We ran r²SCAN+D3(BJ) on a neutral Sb-on-Bi antisite defect (Sb_Bi) (next to 4 Se and 2 Te) in a sheet of InBi2SbTe3Se3 (20-atom supercell) and found that its ionization energy is 5.6 eV. We ran HSE06+D3(BJ) on the (11-20) facet of HgZnSTe in #156 (4.3 Å thick) and found that its ionization energy is 6.3 eV.